Simulation summary

Formula, Symmetry, Method, Remark, E_f [eV/atom]
Ba2TaNbO6, "P4/mmm, No. 123", r²SCAN, -, -3.2
GdNaS2, "R-3m, No. 166", MACE-MPA-0 (machine-learned potential), -, -1.8
Zr2FeSi2, "C2/m, No. 12", HSE06, -, -0.7
Ir2CoNiSi2, "P3m1, No. 156", GGA-PBEsol, -, -0.5
Pb2BiTaO6, "Pmm2, No. 25", MS2, doubtful: it includes the strain energy of another functional's geometry, -1.6
HfRuNiSi2, "Cccm, No. 66", r²SCAN, -, -0.8
Pb3Hg5Se8, "P3m1, No. 156", GGA-PBEsol, -, -0.2
MnTa2Se4, "C2/m, No. 12", r²SCAN, doubtful: it includes the strain energy of another functional's geometry, -0.9
Co2NiCu2Al5, "Cm, No. 8", GGA-PBEsol, -, -0.4
Zr6Co4Si3Ge3, Amm2, SevenNet-0 (machine-learned potential), -, -0.8
MoWCu2Rh2, "Imm2, No. 44", TM, doubtful: it includes the strain energy of another functional's geometry, 0.2
Nb2Hf2S7Te, "Pm, No. 6", r²SCAN, doubtful: it includes the strain energy of another functional's geometry, -1.2
RbMg2Zn2As3, "P-4m2, No. 115", PET-OMat-S (machine-learned potential), -, -0.5
MgZrPd2, "I-4m2, No. 119", HSE06, doubtful: it includes the strain energy of another functional's geometry, -0.8
V3CAs, "Cmcm, No. 63", GGA-PBEsol, -, -0.6
Ta3TiW2C3, "P3m1, No. 156", GGA-PBEsol, -, -0.5